| Compound | Space group | Functional | Result |
|---|---|---|---|
| fluorite-type AmO2 | - | r²SCAN | stiffness coefficient c11 348 GPa; stiffness coefficient c12 114 GPa; stiffness coefficient c44 49.0 GPa |
| CaRhAl | Pnma | r²SCAN | stiffness coefficient c11 130 GPa; stiffness coefficient c12 54.6 GPa; stiffness coefficient c13 63.2 GPa; stiffness coefficient c22 109 GPa; stiffness coefficient c23 82.7 GPa; stiffness coefficient c33 111 GPa |
| Ti2Ni3Pt3 | Pmmm | r²SCAN | stiffness coefficient c11 348 GPa; stiffness coefficient c12 181 GPa; stiffness coefficient c13 175 GPa; stiffness coefficient c22 357 GPa; stiffness coefficient c23 178 GPa; stiffness coefficient c33 347 GPa |
| ordered Mg0.5Cd0.5SiAs2 | I-4, tetragonal | r²SCAN | stiffness coefficient c11 105 GPa; stiffness coefficient c12 48.2 GPa; stiffness coefficient c13 54.2 GPa; stiffness coefficient c33 83.3 GPa; stiffness coefficient c44 46.9 GPa; stiffness coefficient c66 40.9 GPa |
| C3H3CsN2O3S | P2_1/c, monoclinic | r2SCAN+rVV10 | stiffness coefficient c44 6.6 GPa; stiffness coefficient c55 15.9 GPa; stiffness coefficient c66 9.7 GPa; stiffness coefficient c15 -1.0 GPa; stiffness coefficient c25 3.2 GPa; stiffness coefficient c35 1.3 GPa |
| Co5Ga | C2/m, monoclinic | r²SCAN | stiffness coefficient c11 328 GPa; stiffness coefficient c12 139 GPa; stiffness coefficient c13 96.7 GPa; stiffness coefficient c22 328 GPa; stiffness coefficient c23 96.9 GPa; stiffness coefficient c33 373 GPa |
| LiMnO4 | Cmcm, orthorhombic | r²SCAN | stiffness coefficient c11 99.5 GPa; stiffness coefficient c12 22.3 GPa; stiffness coefficient c13 19.8 GPa; stiffness coefficient c22 63.5 GPa; stiffness coefficient c23 13.9 GPa; stiffness coefficient c33 39.8 GPa |
| ScMgB4 | Immm, orthorhombic | r²SCAN | stiffness coefficient c11 517 GPa; stiffness coefficient c12 45.3 GPa; stiffness coefficient c13 32.9 GPa; stiffness coefficient c22 461 GPa; stiffness coefficient c23 53.5 GPa; stiffness coefficient c33 352 GPa |
| AgCuHgSiS4 | I-4, tetragonal | r²SCAN | stiffness coefficient c16 -0.9 GPa |
| Ba4HfN4 | P-1, triclinic | r²SCAN | stiffness coefficient c24 2.9 GPa; stiffness coefficient c25 14.8 GPa; stiffness coefficient c26 4.0 GPa; stiffness coefficient c34 -9.8 GPa; stiffness coefficient c35 -0.1 GPa; stiffness coefficient c36 10.5 GPa |
| Pd9PtZn2 | P4/mmm, tetragonal | r²SCAN | stiffness coefficient c11 222 GPa; stiffness coefficient c12 170 GPa; stiffness coefficient c13 161 GPa; stiffness coefficient c33 220 GPa; stiffness coefficient c44 71.5 GPa; stiffness coefficient c66 76.0 GPa |
| Ta2Nb2In | C2/m | r²SCAN | stiffness coefficient c44 65.0 GPa; stiffness coefficient c55 48.9 GPa; stiffness coefficient c66 70.2 GPa; stiffness coefficient c15 -27.0 GPa; stiffness coefficient c25 26.0 GPa; stiffness coefficient c35 -5.5 GPa |
| SrPd3O6 | Cmmm, orthorhombic | r²SCAN | stiffness coefficient c11 356 GPa; stiffness coefficient c12 166 GPa; stiffness coefficient c13 93.9 GPa; stiffness coefficient c22 299 GPa; stiffness coefficient c23 117 GPa; stiffness coefficient c33 236 GPa |
| AgRhSe4 | P2/m | r²SCAN | stiffness coefficient c46 -7.4 GPa |
| YZrSi | P4/nmm, tetragonal | r²SCAN | stiffness coefficient c11 133 GPa; stiffness coefficient c12 69.0 GPa; stiffness coefficient c13 53.4 GPa; stiffness coefficient c33 172 GPa; stiffness coefficient c44 53.6 GPa; stiffness coefficient c66 45.9 GPa |
| Cr4OF11 | C2, monoclinic | r2SCAN+U | stiffness coefficient c11 161 GPa; stiffness coefficient c12 18.9 GPa; stiffness coefficient c13 45.9 GPa; stiffness coefficient c22 100 GPa; stiffness coefficient c23 13.7 GPa; stiffness coefficient c33 79.1 GPa |